Simulation summary

formula	symmetry	method	calculated Eg [eV]
ordered GaSe0.5S0.5	No. 164	GLLB-SC	2.30